## ordered In0.5Al0.5N (space group R-3m), -0.5% biaxial strain in the (0001) plane
optB88-vdW results
theoretical minimum direct band gap: 1.932 eV
measured: In0.5Al0.5N (alloy, wurtzite, P63mc): optical gap = 2.56 eV (film, sputtered on sapphire, degenerate n-type 10^20-10^21 cm-3, Burstein-Moss shifted)

## ordered Ba0.5Sr0.5Hf0.5Zr0.5O3 (space group P4_2/mmc)
PBE results
remark: doubtful: it includes the strain energy of another functional's geometry
total energy with respect to the F-43m-ordered phase: 0.303 meV atom⁻¹

## BiI3, isolated sheet
PET-OMat-S (machine-learned potential) results
lowest zone-centre optic mode frequency (negative when imaginary): 24.99 1/cm

## ordered Ba0.5Sr0.5HfO3 (space group P4/mmm), +6.75% shear strain between [001] and [110]
PW91 results
theoretical minimum direct band gap: 3.450 eV